DFT results

Q: What does r²SCAN+rVV10 give for Bi$_{2}$HgO$_{4}$ (No. 12)?
A: The E$_{hull}$ is 12 meV/atom, the cohesive energy is 3.54 eV per atom, the mass per unit volume is 9.88 g/cm^3 and the formation energy E$_{f}$ calculated with spin–orbit coupling (SOC) is -0.955 eV per atom.

Q: What does r²SCAN + spin-orbit coupling give for NaBe2GaF8 (C2/m)?
A: The bandgap (r2SCAN, SOC included) is 6.61 eV.

Task: estimate the r²SCAN result for Cu7Ag (P4/mmm).
Answer: bulk modulus 153 GPa

Q: What does r²SCAN+rVV10 give for CsInAl$_{2}$Br$_{8}$ (No. 148)?
A: The basal-plane hole effective mass is 3.1 m₀ and the m$_{h}$* (∥ c) is 35 m₀.

Task: estimate the r²SCAN result for Nb$_{3}$Fe$_{8}$In (No. 156).
Answer: logarithmic volume derivative of the magnetic moment 1.27 and K 154 GPa

Task: estimate the r²SCAN result for CaCuSi (No. 194).
Answer: ΔH$_{f}$ -0.4 eV per atom

Task: estimate the r²SCAN result for La$_{8}$Mg$_{2}$Zn (No. 12).
Answer: imaginary part of the interband dielectric function at 0.5 eV 105, imaginary part of the interband dielectric function at 0.75 eV 63, imaginary part of the interband dielectric function at 1 eV 46, imaginary part of the interband dielectric function at 1.25 eV 38, imaginary part of the interband dielectric function at 1.5 eV 34 and imaginary part of the interband dielectric function at 2 eV 22

Task: estimate the r²SCAN result for SrPtZn (No. 62).
Answer: strontium 4d density of states at the Fermi energy per eV per strontium atom 0.32, platinum 5d density of states at the Fermi energy per eV per platinum atom 0.13 and zinc 3d density of states at the Fermi energy per eV per zinc atom 0.005

Task: estimate the r²SCAN result for Ca$_{3}$Au$_{2}$Si$_{4}$ (No. 12).
Answer: density of states at the Fermi level 0.36 per eV per atom

Q: What does r²SCAN give for Ti$_{3}$Fe$_{2}$Ni (No. 123)?
A: The mean net atomic charge of Ti from Bader analysis is 1.27 e, the mean net atomic charge of Fe from Bader analysis is -1.26 e and the mean net atomic charge of Ni from Bader analysis is -1.29 e.

Q: What does HSE06 give for Cu$_{2}$MgAlS$_{4}$ (No. 121)?
A: The calculated E$_{g}$ (one spin channel) is 3.70 eV.

Q: What does GW (G₀W₀@r²SCAN) give for Mg$_{2}$ZrO$_{4}$ (No. 12)?
A: The calculated direct band gap is 6.59 eV, the Z factor at the valence band edge is 0.78, the Z$_{CBM}$ is 0.83, the calculated E$_{g}$ (with SOC) is 6.59 eV and the calculated smallest same-k valence-to-conduction gap with SOC is 6.59 eV.

Task: estimate the r²SCAN+rVV10 result for Hg(NH$_{2}$)Cl (No. 51).
Answer: E$_{hull}$ 124 meV/atom, cohesive energy 2.76 eV per atom, mass per unit volume 5.60 g/cm^3 and formation energy E$_{f}$ calculated with spin–orbit coupling (SOC) -0.452 eV per atom
As measured, Hg(NH2)Cl (Pmm2) has a density of 5.7 g/cm³ (powder, direct density measurement).

Task: estimate the r²SCAN result for AgMgF3 (R-3c).
Answer: band-gap shift per unit pressure 8.8 meV/GPa, calculated dE_g/d ln V -0.83 eV, calculated a$_{V}$ (lowest direct gap) -1.37 eV and K 94.2 GPa

Task: estimate the r²SCAN result for CuAg$_{4}$Ga$_{7}$ (No. 164).
Answer: plasma frequency ω$_{p}$ 7.38 eV, Fermi-surface rms average of v$_{F}$ 10.5 ×10⁵ m/s, interconnect figure of merit ρλ 9.94 ×10⁻¹⁶ Ω m², minimum plasma energy ħω_p 5.81 eV, Drude plasma energy (maximum over directions) 8.05 eV and product of bulk resistivity and mean free path (ρ$_{0λ}$) along the optimal axis 8.43 ×10⁻¹⁶ Ω m²

Q: What does r²SCAN+rVV10 give for BaCaMgSe3 (Cmcm)?
A: The band-gap shift per unit pressure is -53.6 meV/GPa, the calculated dE_g/d ln V is 1.93 eV, the calculated a$_{V}$ (lowest direct gap) is 1.34 eV and the K is 36.0 GPa.

Q: What does r²SCAN give for Cu$_{2}$ZnGaS$_{4}$ (No. 121)?
A: The mean net atomic charge of Cu from Bader analysis is 0.61 e, the mean net atomic charge of Zn from Bader analysis is 0.95 e, the mean net atomic charge of Ga from Bader analysis is 1.30 e and the mean net atomic charge of S from Bader analysis is -0.87 e.

Q: What does r²SCAN + spin-orbit coupling give for YAg$_{2}$ScO$_{4}$ (No. 164)?
A: The valence-band spin-splitting energy is 0.00 meV, the spin-splitting parameter α of the valence band is 0.00 eV Å, the spin splitting of the conduction band is 0.00 meV and the spin-splitting coefficient α for conduction electrons is 0.00 eV Å.

Task: estimate the r²SCAN result for Hf$_{5}$Ni$_{2}$Ir (No. 140).
Answer: calculated E$_{g}$ (with SOC) 0.00 eV

Task: estimate the r²SCAN result for Sc$_{2}$CuZn$_{2}$ (No. 12).
Answer: V$_{zz}$ at the Cu nucleus 3.10 ×10²¹ V/m², quadrupole asymmetry parameter for copper 0.90, abs(C$_{Q}$) for Cu 16.5 MHz and highest Cu NQR frequency 9.31 MHz

Task: estimate the r²SCAN result for Sc$_{3}$CSe$_{2}$ (No. 12) (remark: metallic, and in good metals electrons carry most of the heat).
Answer: B/G ratio 1.42, speed of longitudinal sound waves 6.58 km/s, v$_{t}$ 3.97 km/s, average sound velocity 4.38 km/s, Debye temperature 501 K and minimum lattice thermal conductivity κ$_{min}$ 1.2 W m⁻¹ K⁻¹

Task: estimate the r²SCAN result for K$_{2}$Ga$_{2}$As$_{2}$O$_{7}$ (No. 44).
Answer: conduction-band effective mass 1.80 m₀

Q: What does r²SCAN give for FeCoSi$_{2}$ (No. 8)?
A: The elastic constant C$_{11}$ is 485 GPa, the elastic constant C$_{12}$ is 144 GPa, the elastic constant C$_{13}$ is 154 GPa, the elastic constant C$_{22}$ is 380 GPa, the elastic constant C$_{23}$ is 134 GPa and the elastic constant C$_{33}$ is 408 GPa.

Q: What does r²SCAN give for Nb$_{5}$Zn (No. 65)?
A: The absorption cross section per particle volume (C$_{abs}$/V) for a small sphere immersed in water, 400 to 700 nm is 12 μm²/μm³ and the absorption cross section per particle volume (C$_{abs}$/V) for a small sphere immersed in water, 700 to 1350 nm is 3.5 μm²/μm³.